{"compound": "orthorhombic CsTlTcFCl5", "space_group": "No. 44", "method": "PET-MAD-S 1.6 (machine-learned potential)", "remark": "doubtful: the cell and its end members may not have kept one structure", "energy of mixing from Cs2TcFCl5 and Tl2TcFCl5 in the I4mm structure [meV/atom]": 5.746}